First-principles data

polar o-phase (Pca21) Hf0.5Zr0.5O2 (101) film with 5 layers of metal ions and vacuum on both sides, polar axis c, Hf and Zr in alternate planes, bare
functional: r2SCAN+rVV10
remark: not checked against measurements; it may have no barrier to the lower form; only metastable
mean bond distance from O to its 2 nearest-neighbor cations at the surface the polarization points away from: 2.02 angstrom
mean Bader charge on O atoms coordinated to 2 cations on the negatively poled surface: -1.27 e
mean bond distance from O to its 3 nearest-neighbor cations at the surface the polarization points away from: 2.11 angstrom
mean Bader charge on O atoms coordinated to 3 cations on the negatively poled surface: -1.28 e